First-principles data

Compound; Space group; Functional; Quadrupole coupling size (Br) [MHz]; Highest NQR line (Br) [MHz]
Rb3Mg2Br2Cl5; I4/mmm, no. 139; r2SCAN+rVV10; 71.2; 35.6